Computed values

When Cs4OsO4 (I4/m) is calculated with DFT-r2SCAN, the calculated smallest valence-to-conduction band separation at the same k-point is 1.06 eV and the calculated band gap including spin-orbit coupling is 0.89 eV.

When C12H8CuN2O4 (C2/c) is calculated with DFT-HSE06, the calculated smallest valence-to-conduction band separation at the same k-point is 4.03 eV.